When Cl substituting for Cu at the Σ5 (310)[001] symmetric tilt grain boundary in θ-CuAl2 (1.1 solute atoms/nm²) is calculated with RPBE (remark: not checked against measurements; may include another fault beside the boundary), the most-stable-site segregation energy, bulk CuAl2 same-site reference, negative when bound is -0.65 eV.